Formula  Symmetry  Method  Calculated band gap [eV]
KO6Te2Y  Pnma, orthorhombic  HSE06  4.23